First-principles data

| formula | space group | case | functional | result |
|---|---|---|---|---|
| beta-CsCl | - | -0.5% uniaxial deformation along [111] | GGA-PBE | strain energy per atom 0.047 meV/atom; axial stress under uniaxial loading (tensile positive) -0.066 GPa |
| 4H-SiC | P6_3mc | (0001) biaxial strain, ε = +2.25% | LDA | strain energy per atom 18.77 meV/atom; average of the two in-plane principal stresses (tension taken as positive) 12.60 GPa |
| Nb7Co6 μ phase | - | +4.5% (0001) biaxial strain, out-of-plane dimension fixed | PET-MAD-S 1.6 (machine-learned potential) | strain energy per atom 76.45 meV/atom; average of the two in-plane principal stresses (tension taken as positive) 18.28 GPa |
| zinc-blende HgSe | - | (111) biaxial strain, ε = +2.4% | GGA-PBEsol | strain energy per atom 8.457 meV/atom; average of the two in-plane principal stresses (tension taken as positive) 1.988 GPa |